TiNaK2OF5 (I4mm) by HSE12s -> theoretical bandgap energy 6.67 eV